First-principles data

| formula | space group | system | functional | density of states within about 0.2 eV of the Fermi level [states/eV per atom] |
|---|---|---|---|---|
| CrPd3Au | C2/c | no spin | DFT (r2SCAN) | 0.994 |